First-principles data

Calculations on the gas-phase dissociation In(MeCp)Me → In(MeCp) + CH3 with ωB97M-V//ωB97X-D3(BJ) (remark: not checked against measurements) yield a D_0 of 0.26 eV.
With r2SCAN on HSE06 geometries, we obtain for the (Te_Si + V_Si) complex in diamond cubic silicon (Fd-3m) (charge -1, spin 1/2, about Cs symmetry, nucleus: Si with 4 Si at 2.36 Å, 4.0 Å from the atom with the most spin, mean of 2 alike) (remark: the isotropic part lacks core polarization) a ²⁹Si isotropic hyperfine coupling constant of -11.7 MHz and a ²⁹Si anisotropic HFCC A_aniso (A∥ = A_iso + 2A_aniso) of -1.88 MHz.
With PBE0-D3(BJ)//ωB97X-D3(BJ), we obtain for the reactant complex of the gas-phase oxidative addition Rh(acac) + HCl → RhH(acac)Cl (triplet; acac: acetylacetonate) (remark: not checked against measurements; a ground state's spin is unsure) an enthalpy relative to the separated reactants at 298 K of -57.8 kJ mol⁻¹.
With LAK + Boltzmann transport with a constant mean free path, we obtain for PbPdCa (Pnma) (at the r2SCAN equilibrium geometry, lattice constants ordered b < a < c) (remark: the same calculation in r2SCAN missed its lab check) an apparent carrier concentration from the magnitude of the mean Hall coefficient at 295 K of 2.82 ×10²² cm⁻³ and a Hall-effect mobility at 295 K per nm of carrier mean free path of 1.09 cm²/Vs.
With rev-vdW-DF2, we obtain for SiH3 on the bare NiAl(110) surface (non-dissociative adsorption, θ = 1.08 nm⁻²) a shortest bond from adsorbate Si to surface Ni of 2.29 Å.
Calculations on the gas-phase ion-pair formation e⁻ + Zn(SMe) → Zn⁺ + SMe⁻ + e⁻ with r2SCAN-D4//ωB97X-D3(BJ) (remark: not checked against measurements) yield a minimum energy thermochemically required for the reaction at 0 K of 8.83 eV.
With LAK on r2SCAN geometries, we obtain for a Zn atom (bonded to 4 O; 2.60 Å from the defect) at an O vacancy holding one H (charge +1; as H on metal; the missing O was bonded to 2 In and 2 Zn; nearest metals Zn at 1.8 Å, In at 2.1 Å, In at 2.5 Å, Zn at 2.6 Å and In at 3.1 Å) in amorphous phase of In-Ga-Zn-O with 3:1:2 cation stoichiometry (remark: such values missed their lab check; a learned potential made the glass) a QCC C_Q for Zn-67 of 22.0 MHz.
With rev-vdW-DF2//r2SCAN+rVV10, we obtain for the etch step (*NH)2(*O)Si(OH) + HF(g) → (*NH)2SiF(OH) + *OH (HF breaking the Si-O back bond, with a neighbouring group of the surface as the proton's relay) on amorphous Si2N2O with 1.7 NH2, 3.4 OH and 3.4 NH per nm² (at the Si that starts bonded to O at 1.62, O at 1.66, N at 1.70 and N at 1.73 Å, whose 1.66 Å bond breaks, 1.18 nm² cell) (remark: r2SCAN+rVV10 missed its lab check on barriers; a higher saddle may lie on the way; its edge-sharing tetrahedra may be unusually reactive; one patch of a glass that a learned potential made; one site of one small amorphous model; the saddle covers only a later part of the step; the saddle covers only part of the step; the surface is metastable, as it has a lower form) a reverse barrier of 1.94 eV.
Calculations on a PtSe2 bilayer with antiparallel layers shifting laterally from AbC AcB to AbC BaC stacking order (2 GPa pressure applied perpendicular to the layers, first letter is the lowest site, anion sites in capitals) with DFT (LDA) (remark: the same calculation in r2SCAN+rVV10 missed its lab check) yield a shear domain wall width (Frenkel-Kontorova model) of 2.00 nm.
Calculations on splitting of CH3C(O)CHC(O)O* into co-products CH3C(CH)O* and CO2* on the (111) face of copper with RPBE//rev-vdW-DF2 (remark: not checked against measurements) yield a ΔEr (each adsorbed species calculated separately) of -0.50 eV.
With rev-vdW-DF2//r2SCAN+rVV10, we obtain for the reaction C (adatom) + Ge (top layer) → C (top layer) + Ge (adatom) (an adatom's exchange into the top layer) on unpassivated, adsorbate-free Ge(001) surface, 2×1 (slab model with a 2.56 nm² lateral cell) (remark: not checked against measurements) a reaction energy (ΔE_rxn) of -0.86 eV.
Calculations on the splitting of surface-bound OH into adsorbed hydrogen and oxygen atoms on N/Ti-terminated TiN(100) with harmonic transition-state theory on rev-vdW-DF2 (remark: this method missed its lab check on barriers) yield a log10(k1/s⁻¹), forward step, T = 200 °C of 1.4, a log10(k1/s⁻¹), forward step, T = 300 °C of 3.3, a log10(k1/s⁻¹), forward step, T = 400 °C of 4.5 and a log10 of the reverse reaction rate per site in s⁻¹ at unit coverages and 300 °C of 7.8.
Calculations on the reaction C3H7O* + H2 → iPrOH + H* at a full inhibitor layer of isopropanol (bound by iPrOH + OH* → C3H7O* + H2O; 3.6 per nm²) on amorphous Al2O3 with 7.2 OH per nm² (1.11 nm² cell) with r2SCAN+rVV10 (remark: one patch of a glass that a learned potential made; the slab has a lower form) yield a H–Al bond length of the newly formed bond in the product of 1.71 Å.
Calculations on an ordered monolayer of the silanetriol C18H40O3Si (O-H* + R-Si(OH)3 → O-Si(OH)2R* + H2O, R = octadecyl) on 4H-SiC(0001), with one OH on each top Si atom with BEEF-vdW on rev-vdW-DF2 geometries (remark: not checked against measurements; on the hexagonally stacked one of this polytype's two terraces; the silanes aren't cross-linked; a small difference, which magnifies errors; at one density or more, a proton has passed between the heads, so the equation gives their average form) yield a ΔE_rxn per additional molecule for a coverage change from 3.49 to 4.07 nm⁻² (exothermic if negative) of -1.0 eV.
With DFT (LDA), we obtain for polar o-ZrO2 with 3.12% of the cations replaced by Ba and 1.56% of the O sites left vacant as compensation ((111) film, in-plane biaxial strain -3%, a single quasi-random Zr31BaO63 configuration, best (lowest) unconstrained path found for reversing P in 32 f.u.) (remark: not checked against measurements) an energy barrier for polarization reversal of 18.6 meV per formula unit.
Calculations on an unsupported 6-cation-layer HfO2 (-111) slab cleaved from the monoclinic P21/c phase (beryllium doping in the outermost cation plane, 1 Be in place of Hf plus 1 O vacancy per 44 Å², bare surfaces) with LDA on r2SCAN+rVV10 geometries (remark: the same calculation in r2SCAN+rVV10 missed its lab check) yield a segregation energy from the film's middle (negative if favorable) of -2.131 eV per Be.